First-principles data

| Formula | Space group | Theory | Lowest optical phonon at the zone centre (negative if imaginary) [cm⁻¹] |
|---|---|---|---|
| Mg₂Zn₂S₃Te | R3m | PET-OMat-S (machine-learned potential) | 37.74 |